{"formula": "Ga₂AuLi", "sg": "Fm3̄m", "xc": "r2SCAN meta-GGA", "bulk modulus [GPa]": 81}
{"formula": "BiSbTe3", "case": "sheet", "xc": "GGA-PBE", "ΔH_f [eV per atom]": -0.2}
{"formula": "Ga₄TeSeS₂", "case": "ultrathin sheet, ε_biax = +1% in plane", "xc": "r2SCAN meta-GGA", "remark": "doubtful", "electron affinity χ [eV]": 4.1}
{"formula": "Al₂Ga₂N₃Sb", "sg": "Pm", "case": "(001)-plane biaxial strain: -2.25%, cell clamped out of plane", "xc": "r2SCAN meta-GGA", "density of states within about 0.2 eV of the Fermi energy [states/eV per atom]": 0.083}